Computed values

According to r2SCAN meta-GGA, A-type Eu2O3 [P-3m1, no. 164] has a hole effective mass in the ab plane of 2.6 m_0 and an effective hole mass along the crystallographic c axis of 3.7 m_0.
According to r²SCAN+rVV10, C13H11NO3S [P-1, no. 2] has a hole effective mass at 17° from the b axis of 3.9 m_0, a hole effective mass at 25 degrees from the crystallographic a direction of 5.0 m_0 and a hole effective mass m_h* at 21° from the (001) normal of 7.9 m_0.
At the r²SCAN+U level, CoAsO4 [I41md, no. 109] shows a hole effective mass in the ab plane of 3.4 m_0 and an effective hole mass along the crystallographic c axis of 5.2 m_0.
At the r2SCAN meta-GGA level, DyWO4Cl [C2/m] shows an effective hole mass along the crystallographic c axis of 0.57 m_0.